With r2SCAN meta-GGA, we obtain for Y4Ga2N (space group I4/mmm) a bulk modulus B_0 of 77 GPa.
With r2SCAN meta-GGA, we obtain for Ag3Al2V3O12 (space group Ia-3d) a bulk modulus B_0 of 123 GPa.
Calculations on Ba3Zr2S7 (space group C2/m) with r²SCAN+rVV10 yield a bulk modulus B_0 of 51 GPa.
Calculations on Mg2CdBe2Te5 (space group C2) with r²SCAN+rVV10 yield a bulk modulus B_0 of 47 GPa.
With r2SCAN meta-GGA, we obtain for BaSiBO4F (space group Cc) a bulk modulus B_0 of 91 GPa.
Calculations on W8Fe2Al (space group P4/nmm) with r2SCAN meta-GGA yield a bulk modulus B_0 of 259 GPa.
With r2SCAN meta-GGA, we obtain for Al3TaO7 (space group P-1) a bulk modulus B_0 of 209 GPa.
Calculations on BaZr9C6O6 (space group C2/m) with r2SCAN meta-GGA yield a bulk modulus B_0 of 129 GPa.
With r2SCAN meta-GGA, we obtain for Mn9Cu2Al5 (space group P4mm) a bulk modulus B_0 of 98 GPa.
With r²SCAN+rVV10, we obtain for CdBeTe2 (space group Pmc2_1) a bulk modulus B_0 of 50 GPa.
With r2SCAN meta-GGA, we obtain for MgCN2 (space group R-3m) a bulk modulus B_0 of 106 GPa.
Calculations on Cu2ZnO4 (space group I4_1/amd) with r²SCAN+U yield a bulk modulus B_0 of 99 GPa.
With r2SCAN meta-GGA, we obtain for Lu3Au3Sb4 (space group R3m) a bulk modulus B_0 of 54 GPa.
Calculations on K2NaRuO5 (space group P3_1) with r2SCAN meta-GGA yield a bulk modulus B_0 of 43 GPa.
Calculations on Y3BiS6 (space group Ia-3) with r2SCAN meta-GGA yield a bulk modulus B_0 of 66 GPa.
With r2SCAN meta-GGA, we obtain for BaP10 (space group Cmc2_1) a bulk modulus B_0 of 30 GPa.